Calculated properties

compound; symmetry; functional; intensity reflection coefficient at 450 nm [%]; intensity reflection coefficient at 550 nm [%]; intensity reflection coefficient at 633 nm [%]; intensity reflection coefficient at 650 nm [%]
ZnIn8Sn2; C2/m; r2SCAN; 88; 87; 87; 87
NdPt3B; P4mm; r2SCAN; 57; 59; 63; 62
FeCo2Ni; P4/mmm, #123; r2SCAN; 56; 61; 64; 64
CaMg2Zn2In2; R-3m, #166; r2SCAN; 62; 60; 61; 61
Sc3Mg4Pd4; Immm, #71; r2SCAN; 46; 63; 68; 69
EuMg2Si2; I4/mmm; r2SCAN; 44; 47; 45; 44
Zr2GaC; R-3m, #166; r2SCAN; 48; 47; 50; 50
ordered Zr0.5Ti1.5Fe; P4/mmm, #123; r2SCAN; 52; 54; 58; 58
Y2ZrPd5Al2; P4/mbm; r2SCAN; 35; 46; 56; 56
Ba2AgSi3; Fmmm, #69; r2SCAN; 39; 41; 39; 38
Y6Ge2SbTe3; C2/m, #12; r2SCAN+rVV10; 34; 35; 38; 38
tsumoite (bismuth monotelluride); -; r2SCAN+rVV10; 75; 71; 66; 65